Computed values

Task: estimate the rev-vdW-DF2//r2SCAN+rVV10 result for the reaction O-SiHCl2* + OH → O-SiCl2* + H2O (hydrogen abstraction by a radical; following O-H* + SiHCl3 → O-SiHCl2* + HCl; the grafted Si is bonded to one O of the surface) on (101) face of α-cristobalite (SiO<sub>2</sub>) bearing 4.9 single silanols (≡Si–OH) per square nanometre (1.63 nm² cell) (remark: not checked against measurements; a higher saddle may lie on the way; depends by tenths of an eV on whether the radical is hydrogen-bonded; depends on whether the radical takes a hydrogen bond; the saddle covers only a later part of the step).
Answer: activation barrier (from the start of the path) 0.93 eV and transition-state energy (relative to the separated reactants) -0.68 eV